First-principles data

Compound, Symmetry, Functional, Result
Mg3ZnV8O16, C2, r²SCAN+U, largest sphere-integrated spin magnetisation 1.50 Bohr magnetons; E(best non-AM order) − E(best AM order) -2.6 meV per magnetic atom
Fr₂RaAm₂O₇, "I4/mmm, #139", r2SCAN meta-GGA, largest sphere-integrated spin magnetisation 3.81 Bohr magnetons